Computed values

compound, space group, system, theory, remark, emission width at 0 K (hole capture at charge -2) [eV]
4H-SiC, P6_3mc, "Sc-on-Si substitution complexed with a missing C atom, on a hexagonal C lattice site and a quasi-cubic Si lattice site, total spin moment 0 μB in the -1 charge state and 1 μB in the -2 charge state", DFT-HSE06, the spin is unsure; a lower electronic state was found; such values missed their lab check, 0.39